| Compound | Symmetry | Theory | Largest atomic moment [μB] | Magnetisation [T] | Lead of parallel spins over the best other order [meV per magnetic atom] |
|---|---|---|---|---|---|
| Cr4K3F12 | Pmm2 | r²SCAN+U | 3.17 | 0.64 | 8 |